Computed values

At the r2SCAN with HSE06 band edges level, the point defect Te_Sb in AuSbO₃ (C2/m) (at the chemical potentials of the host's decomposition phases) (remark: further charges may be stable; The perfect crystal gains by a distortion that a defect or a carrier set off in another calculation, so it is probably unstable at 0 K, and these numbers are for the undistorted form) shows a formation energy with Fermi level at valence band top (charge -1) of 1.73 eV. According to r2SCAN+rVV10, the SrYScTe₄ (100) surface (P2/m) (a half layer of Sc termination above Te) has a surface energy of 0.66 J/m². At the r2SCAN with HSE06 band edges level, the point defect Cl_O in columbite magnesium niobate (Wyckoff position 8d at (0.08, 0.12, 0.59)) (remark: further charges may be stable) shows a zero phonon line (hole capture at charge 0) of 3.81 eV, a relaxation energy (hole capture at charge 0) of 0.95 eV, a mean phonon energy (hole capture at charge 0) of 72 meV, a lower bound on the Huang Rhys factor (hole capture at charge 0) of 13.2, a classical barrier to nonradiative capture (hole capture at charge 0) of 2.17 eV and an emission peak if radiative (hole capture at charge 0) of 2.86 eV. According to r2SCAN with HSE06 band edges, the point defect Mo_In in In₂MoO₆ (P4₂/mnm) (remark: further charges may be stable; Its formation energy is below zero at every Fermi level, so either the crystal takes up this defect in bulk, or a competing phase that would limit it isn't listed) has a zero phonon line (hole capture at charge +2) of 1.83 eV, a relaxation energy (hole capture at charge +2) of 0.72 eV, a mean phonon energy (hole capture at charge +2) of 69 meV, a lower bound on the Huang Rhys factor (hole capture at charge +2) of 10.4, a classical barrier to nonradiative capture (hole capture at charge +2) of 0.43 eV and an emission peak if radiative (hole capture at charge +2) of 1.11 eV. At the HSE06 level, the Cs₄PbO₃ (001) surface (P2₁) (O termination above Cs, from the bulk band edges) shows an ionization potential of 2.84 eV. At the r2SCAN with HSE06 band edges level, the point defect Yᵢ in YCuSe₂ (C2/m) (remark: further charges may be stable) shows a transition level above valence band (+3/+2) of 0.82 eV, a transition level below conduction band (+3/+2) of 1.15 eV, a transition level above valence band (+2/+1) of 1.37 eV and a transition level below conduction band (+2/+1) of 0.60 eV. At the r2SCAN with HSE06 band edges level, the point defect V_Pb in lead titanate (C2/c) (optimal growth conditions for forming the defect) (remark: further charges may be stable) shows a formation energy with Fermi level at valence band top (charge +2) of 1.25 eV, a formation energy with Fermi level at valence band top (charge +1) of 2.51 eV, a formation energy with Fermi level at valence band top (charge 0) of 3.07 eV and a formation energy with Fermi level at valence band top (charge -2) of 4.88 eV. According to r2SCAN with HSE06 band edges, S on Cl's site in RbZn(HSeO3)2Cl (P2/c) (in the growth that favours it most) has a formation energy with Fermi level in mid gap of 4.53 eV. According to r2SCAN with HSE06 band edges, the point defect Al_Ge in LiGeBO₄ (I4̄) (remark: further charges may be stable) has a zero phonon line (electron capture at charge 0) of 4.53 eV, a relaxation energy (electron capture at charge 0) of 1.42 eV, a mean phonon energy (electron capture at charge 0) of 92 meV, a lower bound on the Huang Rhys factor (electron capture at charge 0) of 15.3, a classical barrier to nonradiative capture (electron capture at charge 0) of 1.71 eV and an emission peak if radiative (electron capture at charge 0) of 3.11 eV. According to DD-RSH-CAM, the point defect Hᵢ in silver tantalate (R3̄c) has a transition level above valence band (+1/-1) of 4.06 eV and a transition level below conduction band (+1/-1) of 0.19 eV. According to r²SCAN, the Hf₂MnFe₃ (101̄1) surface (R3̄m) (Hf termination above Fe) has a work function of 3.83 eV. At the r2SCAN with HSE06 band edges level, Ga vacancy in Sr2LaGaO5 (Fmmm) (remark: further charges may be stable) shows a unpaired electrons (charge +1) of 0.00, a unpaired electrons (charge 0) of 1, a unpaired electrons (charge -1) of 0.00 and a unpaired electrons (charge -3) of 0.00. At the r²SCAN level, the MnCo₃Ga₂ (0001) surface (P3̄m1) (a half layer of Ga termination above Co and Ga) shows a surface energy of 2.00 J/m². At the PBE0 level, B on Mg's site next to B on Mg's site in MgO (Fm-3m) shows a transition level above valence band (+2/0) of 4.10 eV and a transition level above valence band (0/-1) of 6.68 eV. According to r²SCAN, the point defect V_B× in BaSiB₂Se₆ (P1) (lattice site 1a (0.61 0.47 0.2), μ_B at the B-rich limit) has a unrelaxed formation energy of 2.87 eV and a change of net moment of 1 μB. According to DD-RSH-CAM, the point defect Cl_O in BaTe₂O₆ (Cmcm) (Wyckoff 4c, x = 0, y = 0.73, z = 0.25) has a transition level above valence band (+1/-1) of 3.45 eV and a transition level below conduction band (+1/-1) of 1.09 eV. According to r²SCAN, a random substitutional alloy of (InₓGd₁₋ₓ)₂O₃ (x = 0.625) (Ia3̄) has a volume of 14.1 Å³ per atom. At the HSE06 level, the point defect Mg_La in LaBiCu₂O₂S₂ (P4mm) shows a transition level above valence band (0/-1) of 0.02 eV and a transition level below conduction band (0/-1) of 1.40 eV. At the r2SCAN+rVV10 level, the C₄H₅CdN₂O₄P (100) surface (P2₁/c) (H (out of CHN) termination above CN (out of CHN) and C₂H₂) shows a cleavage energy of 16.7 meV/Å² and a tensile surface stress averaged over directions of 0.2 N/m. At the r²SCAN level, the Sr₂Ir₂GaGe (001) surface (P4mm) (Sr termination above Ga) shows a work function of 1.97 eV. According to HSE06, the point defect La_Zn in La₃ZnAlS₇ (P6₃) has a transition level above valence band (+1/0) of 2.75 eV, a transition level below conduction band (+1/0) of 0.56 eV, a transition level above valence band (0/-1) of 2.78 eV and a transition level below conduction band (0/-1) of 0.53 eV. According to r²SCAN, YbMn₄Al₈ (I4/mmm) has a nearest neighbours (Mn–Mn) of 2.54 Å, a nearest neighbours (Mn–Al) of 2.57 Å and a nearest neighbours (Yb–Al) of 3.04 Å. At the r2SCAN+rVV10 with HSE06 band edges level, the point defect As_Ga in ordered GaSb₀.₇₅As₀.₂₅ (P4̄3m) (remark: further charges may be stable) shows a zero phonon line (hole capture at charge 0) of 0.29 eV, a relaxation energy (hole capture at charge 0) of 0.06 eV, an emission peak if radiative (hole capture at charge 0) of 0.22 eV and an emission width at 300 K (hole capture at charge 0) of 0.14 eV. At the r2SCAN with HSE06 band edges level, the point defect Mg_Ga in ZnGa₂SiAs₄ (I4̄2m) shows a transition level above valence band (0/-1) of 0.02 eV and a transition level below conduction band (0/-1) of 1.66 eV.